cubic Mg1 Nb1 Ni2 (Fm3̄m, cubic) by r2SCAN meta-GGA → bare Drude plasma energy 4.24 eV, lowest plasmon energy 15.10 eV, total solar absorptance of an opaque surface 44 %, luminous transmittance T_lum for a 10 nm thin film 20 %, average interband dielectric loss factor ε″ over the 800–2500 nm band 26
hexagonal Co6 Ge6 Tb1 (P6/mmm, hexagonal) by r2SCAN meta-GGA → bare Drude plasma energy 2.13 eV, lowest plasmon energy 19.00 eV, total solar absorptance of an opaque surface 46 %, luminous transmittance T_lum for a 10 nm thin film 25 %, average interband dielectric loss factor ε″ over the 800–2500 nm band 43
tetragonal N3 Zr4 (I4/mmm, tetragonal) by r2SCAN meta-GGA → bare Drude plasma energy 4.28 eV, lowest of the three principal unscreened plasma energies 4.19 eV, lowest plasmon energy 15.07 eV, −ε′/ε″ (633 nm) 0.36, total solar absorptance of an opaque surface 40 %, luminous transmittance T_lum for a 10 nm thin film 32 %
tetragonal Sb1 Sc1 Y1 (I4/mmm, tetragonal) by r2SCAN+rVV10 → bare Drude plasma energy 2.87 eV, lowest of the three principal unscreened plasma energies 2.21 eV, lowest plasmon energy 14.79 eV, total solar absorptance of an opaque surface 58 %, luminous transmittance T_lum for a 10 nm thin film 46 %, spectral width of the hyperbolic regime 0.00 eV
rhombohedral Ca2 In2 Mg2 Sr1 (R3̄m, rhombohedral) by r2SCAN meta-GGA → bare Drude plasma energy 1.95 eV, lowest of the three principal unscreened plasma energies 1.86 eV, lowest plasmon energy 10.40 eV, −ε′/ε″ (633 nm) 0.19, total solar absorptance of an opaque surface 45 %, luminous transmittance T_lum for a 10 nm thin film 26 %
monoclinic Cu3 Pd2 Y2 (C2/m, monoclinic) by r2SCAN meta-GGA → bare Drude plasma energy 4.40 eV, lowest of the three principal unscreened plasma energies 3.23 eV, lowest plasmon energy 8.59 eV, −ε′/ε″ (633 nm) 0.68, total solar absorptance of an opaque surface 36 %, luminous transmittance T_lum for a 10 nm thin film 37 %
ScNi2Cu4 (I4/mmm) by r2SCAN meta-GGA → bare Drude plasma energy 4.16 eV, lowest of the three principal unscreened plasma energies 3.20 eV, lowest plasmon energy 11.66 eV, −ε′/ε″ (633 nm) 0.31, total solar absorptance of an opaque surface 35 %, luminous transmittance T_lum for a 10 nm thin film 27 %
Zr2Ti2GaC3 (P63/mmc) by r2SCAN meta-GGA → bare Drude plasma energy 3.20 eV, lowest of the three principal unscreened plasma energies 1.62 eV, lowest plasmon energy 16.25 eV, total solar absorptance of an opaque surface 49 %, luminous transmittance T_lum for a 10 nm thin film 29 %, spectral width of the hyperbolic regime 0.00 eV
tetragonal Au1 La2 Rh3 Sn4 (P4̄m2, tetragonal) by r2SCAN meta-GGA → bare Drude plasma energy 4.14 eV, lowest of the three principal unscreened plasma energies 2.89 eV, lowest plasmon energy 13.35 eV, −ε′/ε″ (633 nm) 0.10, total solar absorptance of an opaque surface 42 %, luminous transmittance T_lum for a 10 nm thin film 36 %
Sc2MgZn16 (R3m) by r2SCAN meta-GGA → bare Drude plasma energy 4.14 eV, lowest of the three principal unscreened plasma energies 4.07 eV, lowest plasmon energy 12.69 eV, total solar absorptance of an opaque surface 36 %, luminous transmittance T_lum for a 10 nm thin film 14 %, spectral width of the hyperbolic regime 0.00 eV
tetragonal Ga2 Hf1 Pd7 (I4/mmm, tetragonal) by r2SCAN meta-GGA → bare Drude plasma energy 3.32 eV, lowest of the three principal unscreened plasma energies 2.40 eV, total solar absorptance of an opaque surface 42 %, luminous transmittance T_lum for a 10 nm thin film 15 %, spectral width of the hyperbolic regime 0.00 eV, average interband dielectric loss factor ε″ over the 800–2500 nm band 28
tetragonal Ir2 Mo1 Ni1 (I4/mmm, tetragonal) by r2SCAN meta-GGA → bare Drude plasma energy 5.49 eV, total solar absorptance of an opaque surface 33 %, luminous transmittance T_lum for a 10 nm thin film 9 %, spectral width of the hyperbolic regime 0.00 eV, average interband dielectric loss factor ε″ over the 800–2500 nm band 53
hexagonal B2 Dy1 Ir3 (P6/mmm, hexagonal) by r2SCAN meta-GGA → bare Drude plasma energy 4.40 eV, lowest of the three principal unscreened plasma energies 3.36 eV, lowest plasmon energy 21.81 eV, total solar absorptance of an opaque surface 44 %, luminous transmittance T_lum for a 10 nm thin film 22 %, spectral width of the hyperbolic regime 0.00 eV
Mg5Au4Sn (P4/mmm) by r2SCAN meta-GGA → bare Drude plasma energy 8.15 eV, lowest of the three principal unscreened plasma energies 6.97 eV, lowest plasmon energy 9.26 eV, −ε′/ε″ (633 nm) 2.3, total solar absorptance of an opaque surface 13 %, luminous transmittance T_lum for a 10 nm thin film 25 %
tetragonal Al4 La2 Pd1 Pt3 (P4̄m2, tetragonal) by r2SCAN meta-GGA → bare Drude plasma energy 4.18 eV, lowest of the three principal unscreened plasma energies 2.55 eV, lowest plasmon energy 13.88 eV, −ε′/ε″ (633 nm) 0.60, total solar absorptance of an opaque surface 37 %, luminous transmittance T_lum for a 10 nm thin film 36 %
IrPtZn5 (P4/mmm) by r2SCAN meta-GGA → bare Drude plasma energy 6.83 eV, lowest of the three principal unscreened plasma energies 5.91 eV, lowest plasmon energy 13.93 eV, −ε′/ε″ (633 nm) 0.46, total solar absorptance of an opaque surface 30 %, luminous transmittance T_lum for a 10 nm thin film 27 %
LaMg3Zn2 (C2/m) by r2SCAN meta-GGA → bare Drude plasma energy 4.04 eV, lowest of the three principal unscreened plasma energies 3.30 eV, lowest plasmon energy 11.57 eV, −ε′/ε″ (633 nm) 0.38, total solar absorptance of an opaque surface 33 %, luminous transmittance T_lum for a 10 nm thin film 24 %
trigonal C1 Hf4 N1 Zn2 (P3̄m1, trigonal) by r2SCAN meta-GGA → bare Drude plasma energy 4.21 eV, lowest of the three principal unscreened plasma energies 1.89 eV, lowest plasmon energy 15.65 eV, total solar absorptance of an opaque surface 46 %, luminous transmittance T_lum for a 10 nm thin film 33 %, spectral width of the hyperbolic regime 0.00 eV
monoclinic In1 Ta4 (C2/m, monoclinic) by r2SCAN meta-GGA → bare Drude plasma energy 3.09 eV, lowest of the three principal unscreened plasma energies 2.86 eV, lowest plasmon energy 19.90 eV, total solar absorptance of an opaque surface 41 %, luminous transmittance T_lum for a 10 nm thin film 19 %, spectral width of the hyperbolic regime 0.00 eV
tetragonal Co1 Ga5 Tm1 (P4/mmm, tetragonal) by r2SCAN meta-GGA → bare Drude plasma energy 4.83 eV, lowest of the three principal unscreened plasma energies 3.73 eV, lowest plasmon energy 15.01 eV, total solar absorptance of an opaque surface 41 %, luminous transmittance T_lum for a 10 nm thin film 16 %, spectral width of the hyperbolic regime 0.00 eV
tetragonal In2 Mg1 Sn1 (P4mm, tetragonal) by r2SCAN meta-GGA → bare Drude plasma energy 8.30 eV, lowest of the three principal unscreened plasma energies 7.85 eV, lowest plasmon energy 11.83 eV, −ε′/ε″ (633 nm) 1.8, total solar absorptance of an opaque surface 13 %, luminous transmittance T_lum for a 10 nm thin film 13 %
orthorhombic P2 Pd4 Y1 (Cmmm, orthorhombic) by r2SCAN meta-GGA → bare Drude plasma energy 4.53 eV, lowest of the three principal unscreened plasma energies 4.34 eV, lowest plasmon energy 14.11 eV, −ε′/ε″ (633 nm) 0.25, total solar absorptance of an opaque surface 41 %, luminous transmittance T_lum for a 10 nm thin film 31 %
tetragonal Hf1 Ir2 Ti1 Y1 (I4̄m2, tetragonal) by r2SCAN meta-GGA → bare Drude plasma energy 3.04 eV, lowest of the three principal unscreened plasma energies 2.99 eV, lowest plasmon energy 13.92 eV, total solar absorptance of an opaque surface 48 %, luminous transmittance T_lum for a 10 nm thin film 34 %, spectral width of the hyperbolic regime 0.00 eV
cubic Hf1 Ni7 (Fm3̄m, cubic) by r2SCAN meta-GGA → bare Drude plasma energy 3.62 eV, lowest plasmon energy 11.80 eV, −ε′/ε″ (633 nm) 0.27, total solar absorptance of an opaque surface 37 %, luminous transmittance T_lum for a 10 nm thin film 24 %, average interband dielectric loss factor ε″ over the 800–2500 nm band 53
WCrIr6 (P-6m2) by r2SCAN meta-GGA → bare Drude plasma energy 5.22 eV, lowest of the three principal unscreened plasma energies 4.79 eV, total solar absorptance of an opaque surface 37 %, luminous transmittance T_lum for a 10 nm thin film 11 %, spectral width of the hyperbolic regime 0.00 eV, average interband dielectric loss factor ε″ over the 800–2500 nm band 43
tetragonal Al1 Ga1 Ni1 Pd1 (P4mm, tetragonal) by r2SCAN meta-GGA → bare Drude plasma energy 7.28 eV, lowest of the three principal unscreened plasma energies 7.06 eV, lowest plasmon energy 17.66 eV, −ε′/ε″ (633 nm) 0.24, total solar absorptance of an opaque surface 36 %, luminous transmittance T_lum for a 10 nm thin film 45 %
monoclinic Ga3 Ge1 Ir2 Sc2 (Cm, monoclinic) by r2SCAN meta-GGA → bare Drude plasma energy 4.33 eV, lowest of the three principal unscreened plasma energies 3.65 eV, lowest plasmon energy 17.97 eV, −ε′/ε″ (633 nm) 0.15, total solar absorptance of an opaque surface 44 %, luminous transmittance T_lum for a 10 nm thin film 30 %
tetragonal Au1 In2 Pd2 (P4/mbm, tetragonal) by r2SCAN meta-GGA → bare Drude plasma energy 5.92 eV, lowest of the three principal unscreened plasma energies 5.77 eV, lowest plasmon energy 10.67 eV, −ε′/ε″ (633 nm) 0.26, total solar absorptance of an opaque surface 34 %, luminous transmittance T_lum for a 10 nm thin film 26 %
MgRu2Si (Cmcm) by r2SCAN meta-GGA → bare Drude plasma energy 4.65 eV, lowest of the three principal unscreened plasma energies 2.65 eV, lowest plasmon energy 22.14 eV, −ε′/ε″ (633 nm) 0.09, total solar absorptance of an opaque surface 40 %, luminous transmittance T_lum for a 10 nm thin film 23 %
tetragonal Mo1 Pt2 Zn1 (P4/mmm, tetragonal) by r2SCAN meta-GGA → bare Drude plasma energy 4.55 eV, lowest of the three principal unscreened plasma energies 4.37 eV, lowest plasmon energy 21.05 eV, −ε′/ε″ (633 nm) 0.11, total solar absorptance of an opaque surface 36 %, luminous transmittance T_lum for a 10 nm thin film 19 %
tetragonal Co1 Rh1 W2 (P4/mmm, tetragonal) by r2SCAN meta-GGA → bare Drude plasma energy 5.96 eV, lowest of the three principal unscreened plasma energies 4.46 eV, lowest plasmon energy 10.03 eV, total solar absorptance of an opaque surface 37 %, luminous transmittance T_lum for a 10 nm thin film 13 %, spectral width of the hyperbolic regime 0.00 eV
orthorhombic Ag2 Al3 Ni1 Sc2 Zr1 (Amm2, orthorhombic) by r2SCAN meta-GGA → bare Drude plasma energy 3.41 eV, lowest of the three principal unscreened plasma energies 2.93 eV, lowest plasmon energy 13.67 eV, −ε′/ε″ (633 nm) 0.13, total solar absorptance of an opaque surface 43 %, luminous transmittance T_lum for a 10 nm thin film 27 %